Calculated properties

When Fm-3m Rb2O(111) on R-3c RhF3(01-12), fit 2 is calculated with r2SCAN+rVV10, the W_sep is 1.36 J/m2, the shortest film–substrate distance is 2.64 Å and the interfacial dipole shift is -5.97 eV.
When SrHg (110)/WC (10-10) is calculated with r2SCAN+rVV10, the W_sep is 2.30 J/m2, the shortest film–substrate distance is 2.48 Å and the Φ(SrHg) − Φ(WC) is -2.49 eV.
When the junction between GaAsP (31.25% P) and InGaAs (12.5% In), pseudomorphic on GaAs(001) is calculated with HSE06 + SOC, the conduction band offset E_c(In0.125Ga0.875As) − E_c(GaAs0.6875P0.3125) is -0.316 eV, the valence band offset E_v(GaAs0.6875P0.3125) − E_v(In0.125Ga0.875As) is -0.145 eV, the calculated bandgap of GaAs0.6875P0.3125 is 1.55 eV and the calculated bandgap of In0.125Ga0.875As is 1.09 eV.
We ran r2SCAN+rVV10 with HSE06 band edges on rhombohedral LaAlO3 (10-14) with a Ga2AsP (112) [zincblende (110)] overlayer and found that its valence band offset E_v(Ga2AsP) − E_v(LaAlO3) is 3.79 eV and its conduction band offset E_c(Ga2AsP) − E_c(LaAlO3) is 0.306 eV.
We ran r2SCAN+rVV10 on Fm-3m Cu(110) on Fd-3m La2Zr2O7(110), fit 2 (remark: this method failed a lab check: work of separation) and found that its W_sep is 1.01 J/m2.
When the junction between MgS and ZnSe, pseudomorphic on GaAs(001) is calculated with HSE06 + SOC, the conduction band offset E_c(ZnSe) − E_c(MgS) is -0.578 eV, the valence band offset E_v(MgS) − E_v(ZnSe) is -1.64 eV, the calculated bandgap of MgS is 4.53 eV and the calculated bandgap of ZnSe is 2.32 eV.
We ran r2SCAN+rVV10 on TiSi2 (111) (Fddd)/Mg (10-11), lattice match 4 and found that its W_sep is 1.60 J/m2, its shortest film–substrate distance is 2.55 Å and its Φ(TiSi2) − Φ(Mg) is 0.703 eV.
We ran r2SCAN+rVV10 with HSE06 band edges on AlAs (110) with a Nd (0001) overlayer (remark: this method failed a lab check: a barrier's change between two metals on one substrate; 4f levels left out) and found that its n-type Schottky barrier height is 0.772 eV and its p-type Schottky barrier height is 1.21 eV.